We ran r²SCAN + T-matrix on the Cr interstitial in 4H-silicon carbide in P6_3mc (4H, q = +1, 1 unpaired spin(s)) (remark: not checked against measurements; the defect's scattering is probably a little low; a charged defect's resonance can depend on the cell's size; leaves out scattering by the defect's spin or reorientation) and found that its frequency of the lowest phonon-scattering resonance, sharp or broad, determined from scattering phase shifts is 9.3 THz.